DFT results

* Ba2Mg3Ga2 (C2/m, #12): r2SCAN nearest-neighbour Mg–Ga distance 2.84 Å, nearest-neighbour Ba–Ga distance 3.54 Å
* Ba2Ti6O11N2 (Cm, #8): r2SCAN nearest-neighbour Ti–O distance 1.77 Å, nearest-neighbour Ti–N distance 1.83 Å, nearest-neighbour Ba–O distance 2.72 Å
* Ta2GeB (P63/mmc): r2SCAN nearest-neighbour Ta–B distance 2.26 Å, nearest-neighbour Ta–Ge distance 2.70 Å
* Pd6CuSb (C2/m): r2SCAN nearest-neighbour Pd–Cu distance 2.66 Å, shortest Pd–Pd distance 2.67 Å, nearest-neighbour Pd–Sb distance 2.71 Å
* CsTl2LaF6 (R3, #146): r2SCAN nearest-neighbour La–F distance 2.32 Å, nearest-neighbour Tl–F distance 2.66 Å, nearest-neighbour Cs–F distance 2.93 Å
* Sr2MgZn (P4/mmm): r2SCAN nearest-neighbour Sr–Mg distance 3.50 Å, nearest-neighbour Sr–Zn distance 3.50 Å
* CaSn(PO4)2 (C2/c, #15): r2SCAN nearest-neighbour P–O distance 1.50 Å, nearest-neighbour Sn–O distance 1.99 Å, nearest-neighbour Ca–O distance 2.40 Å
* Fr2SnCl4 (I4/mmm): r²SCAN+rVV10 nearest-neighbour Sn–Cl distance 2.75 Å, nearest-neighbour Fr–Cl distance 3.47 Å
* SrGe (Pnma): r2SCAN shortest Ge–Ge distance 2.62 Å, nearest-neighbour Sr–Ge distance 3.27 Å
* Cs2RbGaO3 (C2/m, #12): r2SCAN nearest-neighbour Ga–O distance 1.84 Å, nearest-neighbour Rb–O distance 2.78 Å, nearest-neighbour Cs–O distance 2.85 Å
* CaMgBe2H8 (P-3, #147): r2SCAN nearest-neighbour Be–H distance 1.41 Å, nearest-neighbour Mg–H distance 1.90 Å, nearest-neighbour Ca–H distance 2.46 Å
* Sc2ZrRu2 (Cmmm, #65): r2SCAN nearest-neighbour Sc–Ru distance 2.74 Å, nearest-neighbour Zr–Ru distance 2.81 Å
* ScHfPtZn (F-43m, #216): r2SCAN nearest-neighbour Hf–Pt distance 2.86 Å, nearest-neighbour Sc–Pt distance 2.86 Å, nearest-neighbour Sc–Zn distance 2.86 Å
* RbTl2UI6 (R3, #146): r²SCAN+U nearest-neighbour U–I distance 3.15 Å, nearest-neighbour Tl–I distance 3.47 Å, nearest-neighbour Rb–I distance 3.61 Å
* Zn5Al3 (R-3m, #166): r2SCAN nearest-neighbour Zn–Al distance 2.72 Å, shortest Zn–Zn distance 2.72 Å
* Ra5CmO6 (C2/m, #12): r2SCAN minimum Cm–O interatomic distance 2.42 Å, nearest-neighbour Ra–O distance 2.75 Å
* Cs6Au2I2Br (C2/m, #12): r²SCAN+rVV10 nearest-neighbour Cs–Au distance 3.60 Å, nearest-neighbour Cs–Br distance 3.61 Å, nearest-neighbour Cs–I distance 3.80 Å
* TaNb14Ge (P4/mmm, #123): r2SCAN shortest Nb–Nb distance 2.84 Å, nearest-neighbour Ta–Nb distance 2.85 Å, nearest-neighbour Nb–Ge distance 2.87 Å
* Tl2PrBiS4 (P2/m, #10): r²SCAN+rVV10 nearest-neighbour Bi–S distance 2.84 Å, nearest-neighbour Pr–S distance 2.86 Å, nearest-neighbour Tl–S distance 3.20 Å
* Eu5SiO4Cl6 (C2/c, #15): r2SCAN nearest-neighbour Si–O distance 1.63 Å, nearest-neighbour Eu–O distance 2.42 Å, nearest-neighbour Eu–Cl distance 2.85 Å
* BaSr3In2 (Pmc2_1, #26): r2SCAN nearest-neighbour Sr–In distance 3.39 Å, nearest-neighbour Ba–In distance 3.66 Å
* Mg2AuAl (P6_3/mmc, #194): r2SCAN nearest-neighbour Au–Al distance 2.59 Å, nearest-neighbour Mg–Au distance 2.82 Å
* Pd7AuSb2 (I4/mmm, #139): r2SCAN nearest-neighbour Pd–Sb distance 2.63 Å, nearest-neighbour Pd–Au distance 2.83 Å, shortest Pd–Pd distance 2.83 Å
* Ca2Mn(BO3)2 (P-1, #2): r²SCAN+U nearest-neighbour B–O distance 1.36 Å, nearest-neighbour Mn–O distance 2.15 Å, nearest-neighbour Ca–O distance 2.41 Å
* UOSe (uranium oxyselenide) (P4/nmm, #129): r2SCAN nearest-neighbour U–O distance 2.35 Å, nearest-neighbour U–Se distance 3.06 Å
* KCaCoH6 (F-43m): r2SCAN nearest-neighbour Co–H distance 1.54 Å, nearest-neighbour Ca–H distance 2.60 Å, nearest-neighbour K–H distance 2.60 Å
* Y2Co2Zn3 (C2/m): r2SCAN shortest Co–Co distance 2.26 Å, nearest-neighbour Co–Zn distance 2.39 Å, shortest Zn–Zn distance 2.58 Å, nearest-neighbour Y–Co distance 2.90 Å
* V2Mn3Al3 (Immm, #71): r2SCAN nearest-neighbour V–Mn distance 2.55 Å, nearest-neighbour Mn–Al distance 2.62 Å
* HfPdPtIn (F-43m, #216): r2SCAN nearest-neighbour Hf–Pd distance 2.84 Å, nearest-neighbour Hf–Pt distance 2.84 Å, nearest-neighbour Pd–In distance 2.84 Å
* Rb4CeTb3S8 (R-3m, #166): r²SCAN+rVV10 nearest-neighbour Tb–S distance 2.78 Å, nearest-neighbour Ce–S distance 2.85 Å, nearest-neighbour Rb–S distance 3.27 Å
* SrPtRuO6 (P312): r2SCAN nearest-neighbour Ru–O distance 1.93 Å, nearest-neighbour Pt–O distance 1.98 Å, nearest-neighbour Sr–O distance 2.53 Å
* Ac4Al3VO12 (Im-3m, #229): r²SCAN+U nearest-neighbour Al–O distance 1.89 Å, nearest-neighbour V–O distance 2.00 Å, nearest-neighbour Ac–O distance 2.75 Å